pristine ruthenium (0001) substrate, Cl atom (in C10H10ClHf; bonded to Hf, and to Ru of the surface) of reacted HfCp2Cl2 (split into C10H10ClHf (on Ru) and Cl (on Ru)), adsorbed at an areal density of 0.99/nm² by r2SCAN ΔSCF on r2SCAN+rVV10 geometries (remark: not checked against measurements; other products may be lower) -> core-level Cl 2p3/2 binding-energy shift (relative to Cl bonded to Hf in gaseous HfCp2Cl2, after adding the adsorbate-free surface's work function) -0.15 eV, initial-state part of the Cl 2p3/2 shift (relative to Cl bonded to Hf in gaseous HfCp2Cl2, after adding the adsorbate-free surface's work function) 2.33 eV, final-state (screening) part of the Cl 2p3/2 shift (relative to Cl bonded to Hf in gaseous HfCp2Cl2, after adding the adsorbate-free surface's work function) -2.48 eV